Simulation summary

compound & symmetry & case & method & remark & result & measured \\
\hline
amorphous HfO2 surface bearing 6.7 OH groups per nm² & - & reaction [C4H4N]* + Hf(NMe2)4 → NMe2* + [C4H4N]Hf(NMe2)3 (Hf(NMe2)4 = tetrakis(dimethylamido)hafnium) at a full inhibitor layer of pyrrole (bound by pyrrole + OH* → C4H4N* + H2O; 3.3 per nm²), less one molecule per cell,, 1.19 nm² cell & HSE06-D3(BJ)//r2SCAN+rVV10 & not checked against measurements; from a constrained structure, not a true saddle; one patch of a glass that a learned potential made; the products lie above the transition state & ETS − E(separated reactants) -0.52 eV & - \\
outward diffusion of H at the Cu(111) surface & - & the most weakly bound atom of an adsorbed layer of 9.9 H atoms/nm² (5 per cell), with the others left on the surface, from its most stable site 2.15 to 4.3 Å deep to that up to 2.15 Å deep & r2SCAN+rVV10 on rescaled rev-vdW-DF2 geometries & not checked against measurements & overall ΔE‡ (no ZPE correction) 0.34 eV & - \\
reduced-density amorphous InGaZnO4 (ρ = 5.53 g cm⁻³) & - & O atom (bonded to 2 In, 1 Ga and 1 Zn; 2.63 Å from the defect) at an O vacancy holding one H (charge -1; as H on metal; the missing O was bonded to 1 In, 1 Ga and 1 Zn; nearest metals Zn at 1.8 Å, In at 2.4 Å, Ga at 2.8 Å, In at 2.9 Å and Zn at 3.0 Å) & LAK on r2SCAN geometries & such values missed their lab check; a learned potential made the glass; metals trap two of the electrons, and in HSE06 such forms are almost never as stable as charge +1; includes a lasting rearrangement of the glass & ¹⁷O QCC (C_Q) -2.00 MHz & - \\
GeSi3 & P-4m2 & interstitial O, an ordered alloy & HSE06 & - & minimum O–Si interatomic distance in charge state 0 1.62 angstrom & - \\
a-WO3 surface (4.1 OH nm⁻²) representing the native oxide of tungsten & - & reaction O-H* + RuO4 → O* and (RuO4·H)*, 1.46 nm² cell & r2SCAN+rVV10 & one patch of a glass that a learned potential made & transition-state Bader charge of the reacting H atom 0.65 e & - \\
isolated N⁰–Ag⁰ atom pair & - & lowest electronic state found, relative to the separate atoms & scalar-relativistic r2SCAN & not checked against measurements & interaction energy ΔE_int at 1.6 Å 0.464 eV; interaction energy ΔE_int at 1.8 Å -1.010 eV; interaction energy ΔE_int at 2 Å -1.331 eV & - \\
4H-SiC & No. 186 & Cr dopant on a Si site (Cr_Si), in its lowest form at each charge & HSE06 & not checked against measurements & (0/-) thermodynamic transition level above the valence band edge 2.41 eV; pressure coefficient of ε(0/-1) − EV 14 meV/GPa; ∂(E_CBM − ε(0/-1))/∂P -11 meV/GPa & SiC (4H, P63mc): defect level below the conduction band 0.15 eV (for Cr, acceptor, hexagonal site, DLTS and radiotracer) \\
gas-phase dissociation GeH2(vinyl)⁺ → GeH(vinyl) + H⁺ & - & - & ωB97M-V//ωB97X-D3(BJ) & not checked against measurements & ΔE_diss(0 K) 8.62 eV & - \\
rhombohedral YOF & - & Cu interstitial defect (Cu_i) & DD-RSH-CAM & a lower state may be missing; a further charge may be stable; this method missed its lab check & minimum stable charge state -1 e & - \\
the aqueous equilibrium [Ru(H2O)6]³⁺ + CH4N2O ⇌ [Ru(CH4N2O)(H2O)5]³⁺ + H2O & - & ligand, in any protonation state: urea & ωB97M-V/SMD//B3LYP-D4 with no outer waters & this method missed its lab check; the method's mean absolute error on like measurements is 8.1 log units & lg K for complex formation at 25 °C 3.9; ΔG°_rxn(25 °C) -22.5 kJ mol⁻¹ & - \\
dissociative ionization of gaseous CHF2CHF2 into CHF2CHF + F⁺ + 2 e⁻ by electron impact & - & parent molecule: 1,1,2,2-tetrafluoroethane & r2SCAN-D4//ωB97X-D3(BJ) & - & 0 K thermochemical threshold energy 22.44 eV & - \\
GaAs & - & Li dopant on a Ga site (Li_Ga), charge -2, no free-carrier scattering, 1e20 defects/cm³ & r2SCAN + T-matrix and Boltzmann transport & this method missed its lab check on dopants that give free carriers; the defect's scattering is probably a little low; the change in the bonds probably reaches beyond the atoms calculated & κ_lat(200 K) 32.9 W/mK; κ_lat(400 K) 19.2 W/mK; κ_lat(600 K) 13.6 W/mK & - \\
MoO2Br2 adsorbed on the Si-terminated (10-11) surface of hexagonal MoSi2 & - & - & rev-vdW-DF2 & this method missed its lab check & ΔE_ads (negative for stable adsorption) -3.40 eV; reaction energy to form it from solid molybdenum and gaseous HBr, H2O and H2 -4.04 eV & - \\
surface reaction SiCl2N(CH3)2(a) → N(CH3)2(a) + SiCl2(a) over Si-terminated IrSi(011) (axes b < a < c) & - & - & rev-vdW-DF2 & this method missed its lab check & activation barrier relative to the adsorbed reactant 0.49 eV & - \\
e + MgCl(SH) → Cl + Mg(SH)+ + 2e (dissociative ionization, gas phase) & - & - & ωB97M-V//ωB97X-D3(BJ) & not checked against measurements & 0 K thermochemical threshold energy 12.02 eV & - \\
TiAl3 & I4/mmm & H migration by the interstitial mechanism, no tunneling, in the fastest direction, within the (001) plane & RPBE + harmonic transition-state theory on rescaled r2SCAN geometries and vibrations & not checked against measurements & log₁₀ D (D in m²/s) at 100 °C -11.8; log₁₀ D (D in m²/s) at 400 °C -9.2; log₁₀ D (D in m²/s) at 800 °C -8.1; diffusion Ea (local Arrhenius slope, 400 °C) 0.41 eV; log10 of the diffusion pre-exponential factor D0 (m²/s) at 400 °C -6.1 & - \\